Calculated properties

compound	system	functional	result
L12-ordered Cu3Ag	+2% biaxial strain in the (001) plane	PET-OMat-S (machine-learned potential)	strain energy 2.602 meV/atom; direction-averaged in-plane stress σip (positive for tension) 1.446 GPa
BiSb3Se2Te4	two-dimensional (2D) nanosheet	DFT-PBEsol	ionisation energy 5.07 eV